r2SCAN+rVV10 predicts that a surface Al atom (bonded to 3 N, and to N of the adsorbate; 1.8 Å below the adsorbate-free surface's top heavy atom) beside intact adsorbed NH3 on AlN(0001) with 3/4 ML of F (1 ML = one per top-layer Al atom) (1.00 nm⁻² coverage) (remark: the slab has an unscreened polarization field; a bond of the surface opens) has a minimum Al–N bond length of 1.87 angstrom, a maximum Al–N bond length of 1.91 angstrom and an aluminum–nitrogen bond distance to the adsorbate of 1.95 angstrom.